Computed values

With LDA, we obtain for monoclinic AgAuO$_2$ (P2/m) ((1,1) superlattice) a computed bandgap of 0.00 eV.
With HSE06, we obtain for galena (PbS) (Fm-3m) a computed bandgap of 0.89 eV. When it is measured, the band gap is 0.41 eV (bulk).
Calculations on A15 Nb$_3$Rh with HSE06 yield a computed bandgap of 0.00 eV. Measurements on it find a band gap of 0 eV (A15, a metal, no gap).
With r2SCAN, we obtain for cubic triniobium tin a computed bandgap of 0.00 eV. Experimentally, it has a band gap of 0 eV (A15, a metal, no gap).
With r2SCAN, we obtain for orthorhombic TlKS (Pnma) a computed bandgap of 1.63 eV.
With PBEsol, we obtain for Sr2Ag2AsBi (P3m1) a computed bandgap of 0.00 eV.
Calculations on monoclinic AlGaTeSSe (Cc) ((1,1) superlattice) with sX-LDA yield a computed bandgap of 2.28 eV.
Calculations on orthorhombic Hf$_2$TaNbSi$_2$ (Pma2) ((2,2) superlattice) with PBEsol yield a computed bandgap of 0.00 eV.